the intermetallic Ti$_{5}$WCo$_{4}$ (101) surface (space group P4/mmm) (film 11.8 angstroms in thickness) was studied in hybrid DFT (HSE06) (remark: doubtful: it includes the strain energy of another functional's geometry), where its surface energy σ equals 2.8 J m-2.